DFT results

| crystal | symmetry | system | theory | remark | result |
|---|---|---|---|---|---|
| α-quartz SiO₂ | P3₂21 | (B_{Si} + Ga_{Si}) complex, charge -1, spin 1/2, about C1 symmetry, nucleus: B with 4 O at 1.43 to 1.53 Å, part of the defect, 1.53 Å from the atom with the most spin | hybrid DFT (HSE06) | in a test radical the isotropic part was over 25% off the all-electron value | ¹¹B Fermi contact term A_iso -16.9 MHz; axial part b of the boron-11 hyperfine tensor (where A∥ = a + 2b) 3.30 MHz |
| h-BN | P63/mmc | vacancy of B, at the measured lattice, charge -2, spin 1/2, about Cs symmetry, nucleus: B with 3 N at 1.44 to 1.46 Å, 3.8 Å from the atom with the most spin, mean of 2 alike | DD-PBE0 on HSE06 geometries | - | ¹¹B Fermi contact term A_iso 4.72 MHz; axial part b of the boron-11 hyperfine tensor (where A∥ = a + 2b) 0.70 MHz; ¹¹B quadrupolar coupling constant C_Q 3.70 MHz; N↑ − N↓ in the atom's Voronoi cell 0.003 electrons |
| zinc blende SiGe | F4̄3m | (B_{Si} + V_{Si}) complex, an ordered alloy, charge -1, spin 1, about Cs symmetry, nucleus: B with 4 Ge at 2.08 to 2.19 Å, part of the defect, 5.89 Å from the atom with the most spin | hybrid DFT (HSE06) | in a test radical the isotropic part was over 25% off the all-electron value | ¹¹B Fermi contact term A_iso 0.47 MHz; axial part b of the boron-11 hyperfine tensor (where A∥ = a + 2b) 0.33 MHz |